Computed values

- TiCo<sub>2</sub>Sr<sub>3</sub>O<sub>9</sub> [C2]: r2SCAN+U on-site magnetic moment m_Co 2.39 μ_B, on-site magnetic moment m_Ti 0.04 μ_B
- LiTlTmCl5 [C2/c]: r2SCAN+rVV10 mean atomic volume 28 Å^3/atom